Calculated properties

formula & symmetry & case & method & remark & result \\
\hline
monoclinic HfO$_{2}$ & - & Mg$_{Hf}$-Zr$_{Hf}$ complex, charge -1, spin 1/2, about C1 symmetry, nucleus: O with 1 Zr at 1.97 Å, 1 Mg at 2.02 Å and 1 Hf at 2.07 Å, 2.77 Å from the atom with the most spin & r²SCAN on HSE06 geometries & this charge is never the stable one; in a test radical the isotropic part was over 25% off the all-electron value & ¹⁷O Fermi contact term -7.31 MHz; ¹⁷O dipolar hyperfine coupling T (A∥ = a$_{iso}$ + 2T) -5.89 MHz \\
α-Al$_{2}$O$_{3}$ & No. 167 & Hf$_{Al}$-V$_{Al}$ complex, charge +1, spin 3/2, about C1 symmetry, nucleus: O with 4 Al at 1.88 to 2.05 Å, 5.12 Å from the atom with the most spin & PBEsol on HSE06 geometries & the ground state is unsure & ¹⁷O Fermi contact term -6.83 MHz; ¹⁷O dipolar hyperfine coupling T (A∥ = a$_{iso}$ + 2T) -11.8 MHz; C$_{Q}$(¹⁷O) -1.73 MHz; N↑ − N↓ in the atom's Voronoi cell 0.217 electrons \\
α-quartz SiO2 & P3221 & Hf on Si's site next to interstitial Na, charge 0, spin 1/2, about C1 symmetry, nucleus: O with 1 Si at 1.59 Å, 1 Hf at 2.03 Å and 1 Na at 2.25 Å, 2.03 Å from the atom with the most spin & PBEsol on HSE06 geometries & this charge is never the stable one & ¹⁷O Fermi contact term -26.2 MHz; ¹⁷O dipolar hyperfine coupling T (A∥ = a$_{iso}$ + 2T) -2.91 MHz; C$_{Q}$(¹⁷O) -2.61 MHz; N↑ − N↓ in the atom's Voronoi cell 0.061 electrons \\
baddeleyite (ZrO$_{2}$) & - & Al$_{Zr}$-N$_{O}$ complex, charge +3, spin 1/2, on the O site with 3 Zr at a mean 2.09 Å, about C1 symmetry, nucleus: O with 1 N at 1.30 Å and 2 Zr at 2.18 to 2.40 Å, 1.3 Å from the atom with the most spin & HSE06 hybrid DFT & - & ¹⁷O Fermi contact term -24.9 MHz; ¹⁷O dipolar hyperfine coupling T (A∥ = a$_{iso}$ + 2T) -42.3 MHz; C$_{Q}$(¹⁷O) -11.6 MHz; quadrupole asymmetry parameter 0.50; N↑ − N↓ in the atom's Voronoi cell 0.236 electrons; spin-up minus spin-down s occupation in the atom's PAW sphere 0.004 electrons \\
rutile TiO$_{2}$ & No. 136 & point defect V$_{O}$, charge 0, spin 1, about C1 symmetry, nucleus: O with 3 Ti at 1.88 to 1.98 Å, 8.35 Å from the atom with the most spin & PBEsol on HSE06 geometries & - & ¹⁷O Fermi contact term 2.28 MHz; ¹⁷O dipolar hyperfine coupling T (A∥ = a$_{iso}$ + 2T) -1.15 MHz; N↑ − N↓ in the atom's Voronoi cell 0.015 electrons \\